{"compound": "isolated slab with 4 metal-atom layers built from bulk ferroelectric Pca21 Hf0.5Zr0.5O2 in the (001) orientation", "system": "polar axis c, Hf and Zr in alternate planes, with 1 × (F⁻ added on the positive face and O replaced by F on the negative face) per 26 Å² cell", "method": "r²SCAN+rVV10", "remark": "not checked against measurements", "surface formation energy (mean of both faces, relative to the crystal and free HF and H2O at 0 K) [J/m2]": 1.26, "energy measured from bulk monoclinic (P21/c) and reservoirs of free HF and H2O at 0 K [meV per cation]": 557.5, "E_rel of the parent crystal (reference: bulk monoclinic P21/c) [meV per cation]": 39.3, "vacuum level difference between the polar faces (positive minus negative) [eV]": -1.02}
{"compound": "isolated slab with 6 metal-atom layers built from bulk ferroelectric Pca21 HfO2 in the (100) orientation", "system": "polar axis c, with 2 × (O added as a peroxide) on each face per 25 Å² cell", "method": "HSE06 on r²SCAN+rVV10 geometries", "remark": "not checked against measurements", "surface formation energy (mean of both faces, relative to the crystal and free O2 at 0 K) [J/m2]": 2.23, "ΔE vs. bulk m-phase (P21/c) and free O2 at 0 K [meV per cation]": 657.8, "E_rel of the parent crystal (reference: bulk monoclinic P21/c) [meV per cation]": 72.4, "oxygen adsorption energy E_ads per adatom in the peroxo configuration, with respect to the clean film and O2 (exothermic if negative) [eV]": 0.554, "magnitude of the vacuum potential step across the slab [eV]": 0.00, "change in ionization potential relative to the bare film (from the bulk VBM, averaged over both surfaces) [eV]": 1.21}